When lanthanum diffusion by exchange with a vacancy in NbSi2 (niobium disilicide) (space group P6_222, #180) (Si-substitutional, in a pair with V_Si, rich limits at Δμ_i = 0 or zero vacancy formation energy, whichever is reached first, without other compounds) is calculated with PBEsol on r²SCAN geometries (remark: the same calculation in r2SCAN missed its lab check; diffusion in real samples may be far faster), the Q with thermal equilibrium vacancies (Nb-rich limit) is 1.58 eV and the Q with thermal equilibrium vacancies (Si-rich limit) is 2.57 eV.
We ran r²SCAN on B on Mg's site next to a vacancy of O in MgO (space group Fm-3m) (charge +2, Cs symmetry, local vibrational mode: the 3rd highest of 4, mostly of atoms other than the defect's B) (remark: its lab check passed, but had no case like this) and found that its ¹¹B→¹⁰B isotope shift of the harmonic frequency for the defect's B atom is 1.2 cm⁻¹.
We ran HISS on C on O's site next to Si on Hf's site in monoclinic HfO2 (space group P21/c) (on the O site with 4 Hf neighbours at a mean 2.20 Å, net spin 1 μB at charge +1 and 0 μB at charge 0) (remark: it has rearranged away from the named sites; one charge is never the lowest (negative U); such values missed their lab check) and found that its full width at half maximum of the emission band at 0 K for electron capture at charge +1 is 0.53 eV.
When the point defect Re_Zn in wurtzite zinc oxide (charge +2, spin 3/2, about Cs symmetry, nucleus: Zn with 4 O at 1.94 to 1.99 Å, 3.55 Å from the atom with the most spin, mean of 2 alike) is calculated with PBEsol on HSE06 geometries (remark: another electronic state than HSE06's), the zinc-67 nuclear quadrupole coupling constant (NQCC) is 15.6 MHz and the N↑ − N↓ in the atom's Voronoi cell is 0.021 electrons.
We ran r²SCAN ΔSCF on a Ga atom (with a share of the trapped electrons; neighbours O at 1.87, 1.90 and 1.90 Å; nearest metal Zn at 2.42 Å; 1.63 Å from the defect) at an O vacancy with one H 3.4 Å away (charge -1; as H on metal; the missing O was bonded to 1 Ga and 3 Zn; the metals nearest to the vacant site are Zn at 1.5 Å, Ga at 1.6 Å, Zn at 2.8 Å, Zn at 3.3 Å and Zn at 3.4 Å) in a-In–Ga–Zn–O with cation ratio In:Ga:Zn = 1:1:2 (remark: not checked against measurements; a learned potential made the glass; metals trap two of the electrons, and in HSE06 such forms are almost never as stable as charge +1; without the cell's charged background, about 0.2 eV higher per unit of positive charge) and found that its Ga 2p chemical shift in binding energy, referenced to the average of all Ga sites in the defect-free film is -0.73 eV.
When the etch step (*N)3Si(NH2) + HF(g) + HF(g) → (*N)3SiF + HF(g) + NH3(g) (HF replacing NH2, with a second HF as the proton's relay) on amorphous Si3N4 with 4.3 NH2 and 4.3 NH per nm² (initial first coordination shell of one Si: four N neighbors at 1.73, 1.73, 1.79, 1.79 Å, in-plane cell area 1.16 nm²) is calculated with HSE06-D3(BJ)//r²SCAN+rVV10 (remark: not checked against measurements; its edge-sharing tetrahedra may be unusually reactive; one patch of a glass that a learned potential made; one site of one small amorphous model; the surface is metastable, as it has a lower form), the net reaction energy including product desorption, relative to the separated reactants is -0.97 eV, the reaction energy to the adsorbed products, referenced to the separated reactants, excluding desorption is -1.92 eV and the total desorption energy of both volatile products is 0.94 eV.
We ran RPBE//r²SCAN+rVV10 on the reaction Al* + 3 F* + HNMe2(g) → Al vacancy + AlF2(NMe2)(g) + HF(g) at a top Al atom (originally bonded to 6 F) on 6-coordinate surface site on α-AlF3(01-12) (in-plane supercell area: 1.92 nm2) (remark: r2SCAN+rVV10 missed its lab check on which materials etch) and found that its overall reaction energy, normalised to the number of atoms removed is 4.24 eV.
We ran HSE on O-site C with added H close to the a-Al2O3/a-InGaZnO4 interface (z = 0.1 Å into amorphous InGaZnO4, with z = 0 at interface 2) (remark: one site in one model; one charge is only metastable; the glass itself may hold the carrier; the passivant doesn't stay bonded at the defect; its depth differs with its charge; this method missed its lab check) and found that its +1/0 CTL referenced to the VBM of amorphous InGaZnO4 is 3.04 eV.
When layered hexagonal AlN alloyed with Be and Hf (12.5% and 12.5% of the cation sublattice, respectively), flat layers imposed (σ = 0, single SQS configuration, Al36Be6Hf6N48) is calculated with r²SCAN (remark: not checked against measurements), the lattice parameter a is 3.309 angstrom and the unit-cell edge c is 4.281 angstrom.
When P-doped ZnTe (F-43m, 5.6×10²⁰ cm⁻³, 3.12% of Te sites substituted) (regular array of uncharged dopant atoms, r2SCAN+rVV10-optimized cell of the undoped host, spin-orbit effects omitted) is calculated with r²SCAN (remark: not checked against measurements), the dopant scattering strength for holes 0.21 eV from the band edge at scattering vector 0.52 Å⁻¹, as rms matrix element times cell volume is 31 eV Å³.
When interstitial Br in PtAl2 (space group Fm-3m) (most stable site, Br takes a site of Pt and pushes that atom out, Br next to 8 Al and 1 Pt, host Pt displaced off the lattice sites, Br taken from Br2 gas) is calculated with r²SCAN+rVV10 on rescaled r²SCAN geometries (remark: not checked against measurements; the lowest interstitial has a host atom off its site, which may take a high barrier to reach; in the undisturbed crystal it would dissolve less, bind to vacancies much more strongly and perhaps move faster), the solution energy without ZPE correction is 0.91 eV and the ZPE-corrected solution energy (ZPE from r2SCAN) is 0.92 eV.
We ran harmonic transition-state theory on optB88-vdW//rev-vdW-DF2 on the reaction Ru(CH2CHCHCH2)(PhEt)* → Ru(CH2CHCHCH)(PhEt)* + H* on Ru(10-15) precovered with 5.9 O per nm² (1.69 nm² cell, PhEt: ethylbenzene) (remark: the same calculation in rev-vdW-DF2 missed its lab check on clean surfaces' barriers; the layer rearranges into a higher form than its reference, and a lower one may exist; the search may have missed a lower arrangement of the layer; may be too fast, as any rise to the separated fragments isn't counted) and found that its log10(k_1/s⁻¹), forward step, T = 200 °C is 6.8, its log10(k_1/s⁻¹), forward step, T = 300 °C is 7.9, its log10(k_1/s⁻¹), forward step, T = 400 °C is 8.6 and its decadic logarithm of the reactive sticking coefficient at 300 °C in the absence of blocking by the layer is 0.0.
When Zn on Sn's site next to a vacancy of O in rutile SnO2 (space group P42/mnm) (in its lowest form at each charge) is calculated with HSE (remark: not checked against measurements), the lowest principal value of the force dipole tensor at defect charge q = 0 (positive when it dilates the crystal) is -4.8 eV, the intermediate eigenvalue of the elastic dipole tensor in charge state 0 (positive for lattice expansion) is 0.7 eV and the largest principal value of the elastic dipole tensor in charge state 0 (positive for lattice expansion) is 8.1 eV.
When an unsupported 2.48-nm-thick nanosheet with (010) faces, made of ZrSi2 (zirconium disilicide) (space group Cmcm, #63) (16 atomic layers thick, terminated on each side by Si 2.14 Å above the next Zr plane before relaxation, current in the [100] direction at 300 K) is calculated with PBEsol on rescaled r²SCAN geometries (remark: not checked against measurements), the ballistic conductance per unit width is 12.5 G₀/nm, the Sharvin conductance per unit cross section G_Sh/A is 0.395 ×10¹⁵ S/m², the ballistic conductance per unit area normalised by its bulk value is 1.16 and the bulk-normalized conductivity (CRTA, same τ as bulk) is 0.930.
We ran optB88-vdW//rev-vdW-DF2 on Ir(Me-amd)(CO)2 adsorbed on Ir(111) precovered with 7.4 Si per nm² (1.61 nm² cell, Me-amd: N,N'-dimethylacetamidinate) (remark: the same calculation in rev-vdW-DF2 missed its lab check on clean surfaces; the surface itself rearranges) and found that its adsorption energy ΔE_ads (exothermic negative) is -3.10 eV.
We ran r²SCAN ΔSCF on r²SCAN+rVV10 geometries on a Sr atom (bonded to 10 C, and to 3 O of the surface) of intact adsorbed SrCp2 on α-cristobalite SiO2(101) with 4.9 single silanols per nm² (coverage 0.61 per nm²) (remark: its lab check passed, but had no case like this; its calibration, in a metal, may not carry over) and found that its Sr 3d5/2 binding energy (referenced to the vacuum level of the adsorbate-free surface, calibrated to one measured line) is 138.32 eV.